First-principles data

compound & space group & case & functional & remark & result \\
\hline
CH$_3$CH* on Al/Ru-terminated RuAl(110) & - & - & optB88-vdW//rev-vdW-DF2 & the same calculation in rev-vdW-DF2 missed its lab check; some starts fell apart, so it may be short-lived & formation energy (against CH4(g) and H2(g)) 1.24 eV \\
bare (0001)-oriented cobalt surface & - & surface Co atom (bonded to 9 Co, and to O of the adsorbate; 0.1 Å above the adsorbate-free surface's top heavy atom; one of 2 alike) beside intact adsorbed butanal, coverage 1.19 × 10¹⁴ cm⁻² & PBEsol ΔSCF on r2SCAN+rVV10 geometries & its lab check passed, but had no case like this; its calibration, in a metal, may not carry over; about the mean of a spin-split line & core-level Co 2p3/2 binding energy (from the Fermi level, calibrated to one measured line) 778.20 eV \\
isolated Fe adatom at the A step of stepped Rh(111) (square microfacet) & - & - & RPBE & the same calculation in r2SCAN+rVV10 missed its lab check on metal adatoms & adsorption energy at the step's foot, from the free atom (negative if bound) -4.439 eV \\
N vacancy near the Si$_3$N$_4$/polar-Al$_{0.25}$Ga$_{0.75}$N interfaces & - & 3.4 Å into the amorphous Si3N4 from interface 1, the metal face, (0001), of Al0.25Ga0.75N against Si3N4, total charge +1, reaction: the N vacancy + H2 → 2 H on its cations & HISS & one path at one site in one model; not checked against measurements & forward barrier 0.80 eV; reverse barrier 1.87 eV; reaction energy (final less initial state) -1.08 eV \\
α-Al2O3 & R-3c & vanadium (V, which isn't a vacancy) on Al's site, charge 0, spin 1, about C3 symmetry, nucleus: V with 6 O at 1.94 to 2.03 Å, part of the defect and with the most spin & r2SCAN on HSE06 geometries & not checked against measurements & quadrupole coupling eQVzz/h of ⁵¹V -8.58 MHz \\
non-crystalline HfO$_2$ layer over a non-crystalline InGa$_3$Zn$_2$O$_8$ underlayer & - & In atom (bonded to 6 O at 2.09 to 2.38 Å; 2.3 Å from the defect's centre; 2.8 Å into the amorphous InGa3Zn2O8 from the interface) at interstitial H (charge +1; 0.9 Å into the amorphous InGa3Zn2O8 from the interface) in a stack & PBEsol ΔSCF on HSE06 geometries & atoms' shifts narrowly missed their lab check; one small model of the interface & core-level In 3d binding-energy shift (relative to the mean line inside the amorphous InGa3Zn2O8 without the defect) 0.54 eV; initial-state part of the In 3d shift (relative to the mean line inside the amorphous InGa3Zn2O8 without the defect) 0.59 eV; final-state (screening) part of the In 3d shift (relative to the mean line inside the amorphous InGa3Zn2O8 without the defect) -0.05 eV \\
clean tetragonal W$_2$N(001) with the β-Mo$_2$N structure & - & ordered monolayer of the phosphonic acid C8H19O3P (R-PO(OH)2 → RPO3H* + ½ H2, R = octyl), coverage 3.64 molecules nm⁻², 2 per surface cell & optB88-vdW on rev-vdW-DF2 geometries & not checked against measurements; noisy by about 0.05 eV & work function of the uncoated surface 4.24 eV \\
Al$_{0.25}$Ga$_{0.75}$N(0001)–Al$_2$O$_3$ interface structure & - & N vacancy with added F (charge +2; 1.4 Å into the Al0.25Ga0.75N from the interface at the Ga face (0001) of Al0.25Ga0.75N; nearest its centre are F at 0.0 Å, Al at 1.9 Å and Ga at 2.3 Å) in a stack & PBEsol on HSE06 geometries & atoms' shifts narrowly missed their lab check; one small model of the interface; the glass has partly ordered & initial-state N 1s binding-energy shift caused by the defect (mean over 2 atoms 3.4 Å from the defect's centre) 0.92 eV \\
P21/c-phase HfO$_2$ with 6.25% of the cation sites taken by Gd and 3.12% of the anion sites taken by F & - & zero external stress, random alloy modelled by one Hf$_{30}$Gd$_2$O$_{62}$F$_2$ SQS & HSE06 on r2SCAN+rVV10 geometries & not checked against measurements; 4f levels left out & highest filled level relative to the polar Pca21 phase's (aligned at the anions) 0.00 eV; lowest empty level relative to the polar Pca21 phase's (aligned at the anions) -0.30 eV \\
Ga$_2$O$_3$ in the amorphous state & - & Ga atom (bonded to 5 O at 1.82 to 2.20 Å), pristine, quenched model 8 & r2SCAN with semicore states & such values missed their lab check; a learned potential made the glass & quadrupole coupling C_Q of ⁷¹Ga -28.4 MHz \\
clean monoclinic HfO$_2$($\bar{1}$11) slab & - & C atom (in C2H6N; bonded to 3 H and N; one of 2 alike) of the adsorbed product of the step Hf(NMe2)4 → Hf(NMe2)3* + NMe2*, coverage 0.76 × 10¹⁴ cm⁻² & r2SCAN ΔSCF on r2SCAN+rVV10 geometries & not checked against measurements; the product may have lower forms & core-level C 1s binding-energy shift (relative to C bonded to 3 H and N in gaseous Hf(NMe2)4, a mean over 8 such atoms) -1.04 eV; initial-state part of the C 1s shift (relative to C bonded to 3 H and N in gaseous Hf(NMe2)4, a mean over 8 such atoms) 0.05 eV; final-state (screening) part of the C 1s shift (relative to C bonded to 3 H and N in gaseous Hf(NMe2)4, a mean over 8 such atoms) -1.09 eV \\
free-standing (101) slab of tetragonal (P42/nmc) HfO$_2$ with 6 cation layers & - & indexed on a 3.6 × 3.6 × 5.2 Å cell, with 2 H2O taken up on each face, doped with 1 Al for Hf and 1 interstitial H per 45 Å² cell, dopants in the second cation layer at the face with the lower vacuum level before doping & r2SCAN+rVV10 & this method missed its lab check; the doped film is only metastable; the doped film is only metastable with the dopants in the middle & segregation energy from the film's middle (negative if favorable) -0.396 eV per Al \\
first transition state in the aqueous cleavage of the Si-O bond of Si(CH2NH2)(OH)2-OSiH3 (a cluster model of a low-k film or a silane's monolayer) by H3PO4 & - & 3 further explicit waters, etchant at 1 mol/L, associative path; at this point: Si-O forms & ωB97M-V/SMD//B3LYP-D4 & - & Si-O Wiberg bond order (bond to the leaving group) 0.63; intrinsic atomic orbital charge on the central Si 1.79 e; intrinsic atomic orbital charge on the leaving O -1.03 e; Si-O Wiberg bond order (forming bond) 0.23 \\
amorphous Ga-Zn oxide (Ga:Zn = 1:1) & - & Ga atom (with a share of the trapped electrons; neighbours O at 1.80 and 1.90 Å; H at 2.14 Å; nearest metal Zn at 2.35 Å; 1.85 Å from the defect) at an O vacancy holding one H (charge -1; as H on metal; the missing O was bonded to 2 Ga and 1 Zn; nearest metals Ga at 1.8 Å, Ga at 1.8 Å, Zn at 2.4 Å, Zn at 3.0 Å and Zn at 3.3 Å) & LAK ΔSCF on r2SCAN geometries & not checked against measurements; a learned potential made the glass; metals trap two of the electrons; without the cell's charged background, about 0.2 eV higher per unit of positive charge & core-level Ga 2p binding-energy shift (relative to its element's mean in the defect-free film) -0.55 eV \\
amorphous In-Ga-Zn oxide (In:Ga:Zn = 2:1:3) & - & Zn atom (bonded to 4 O; to 5 O without the defect; 3.29 Å from the defect) at an O vacancy (charge +2; the missing O was bonded to 1 In and 3 Zn; nearest metals Zn at 1.9 Å, Zn at 2.1 Å, In at 2.5 Å, Zn at 2.6 Å and Zn at 3.1 Å) & r2SCAN meta-GGA & not checked against measurements; a learned potential made the glass; without the cell's charged background, about 0.2 eV higher per unit of positive charge; with the core hole its sign may differ & initial-state Zn 1s binding-energy shift (relative to its element's mean in the defect-free film) -0.20 eV; initial-state Zn 1s binding-energy shift (relative to the same atom without the defect) 0.05 eV \\
amorphous gallium-zinc oxide (5:1 Ga:Zn) & - & Ga atom (bonded to 4 O at 1.80 to 1.87 Å) (the higher in coupling of 2 such), pristine, quenched model 3 & r2SCAN with semicore states & such values missed their lab check; a learned potential made the glass & quadrupole coupling C_Q of ⁷¹Ga 20.3 MHz \\